compound  space group  system  theory  remark  d_min(Re–F), q = +4 [Å]  Re off-site displacement, q = +4 [Å]  d_min(Re–F), q = +3 [Å]  Re off-site displacement, q = +3 [Å]  d_min(Re–F), q = +2 [Å]  Re off-site displacement, q = +2 [Å]
orthorhombic yttrium fluoride  #62  Re(Y)  HSE06 hybrid DFT  this charge state isn't settled  1.87  0.14  1.89  0.35  1.96  0.18